crystal, space group, system, lab value, theory, remark, result
TiIn3, #139, -, -, r2SCAN meta-GGA, -, bulk modulus B 83 GPa
V2MoRe, #225, spin-orbit: if heavy, -, "Ziman's formula (on r2SCAN's electron-phonon coupling, with PBEsol's spin-orbit correction)", -, "temperature coefficient of the phonon-limited resistivity at 300 K (r2SCAN, with any spin-orbit correction) 0.400 % per K"
Ba2N, P-6m2, -, -, rev-vdW-DF2, the magnetic order is undecided, magnetization M 0.08 Bohr magnetons per atom
Ba2Au3Ga5, #72, -, -, r2SCAN meta-GGA, -, shear modulus G 27 GPa; Young's modulus (Y) 72 GPa
Ag5InSn (11-1), #15, -, -, r2SCAN meta-GGA, -, vacuum work function 4.19 eV
hafnium triselenide (HfSe3), #11, -, -, HSE06+D3, -, calculated direct band gap 1.04 eV; density 7.75 g/cm³; ΔE vs. competing phases -58 meV atom⁻¹
Ti5V2O13, #2, temperature: 300, -, Boltzmann equation in r2SCAN, without scattering by spins, "r2SCAN BTE lattice thermal conductivity at 300 K, averaged over x, y and z 3.68 W/mK; lattice thermal conductivity along the least conductive direction at 300 K (BTE, r2SCAN) 2.90 W/mK; ratio of largest to smallest principal lattice thermal conductivity at 300 K from the phonon Boltzmann equation at the r²SCAN level 1.47"
Ag2BeSiO4, #82, -, -, the Bethe-Salpeter equation (on r2SCAN's bands), -, BSE-calculated electron–hole binding energy of the lowest-lying spin-singlet exciton 0.482 eV; energy spacing from the lowest singlet exciton (S_1) to the first nondark one 0.000 meV
WO3, R3c, -, WO3 (P21/c): electronic permittivity 5 (300 K), r2SCAN meta-GGA, -, optical permittivity ε_opt 5.32; lowest zone-centre optical mode frequency 56 cm^-1; top of the phonon spectrum at Γ with the LO–TO correction applied 1072 cm^-1; mean wavenumber of the polar vibrational modes 80 cm^-1
LiCaNb2O6, #146, start: r²SCAN, -, G₀W₀@r2SCAN, -, quasiparticle renormalization factor Z at E_F from G₀W₀ on top of r²SCAN 0.60; G0W0 band narrowing at the Fermi level (r2SCAN starting point) 9 %; width of the occupied bands in r²SCAN-based single-shot GW 0.48 eV
RhSiSe, Pbca, -, -, r2SCAN+rVV10, -, formation enthalpy -0.68 eV per atom
Si6O9N2 (10-14), #167, -, -, r2SCAN+rVV10, -, surface energy per unit area 1.74 J/m^2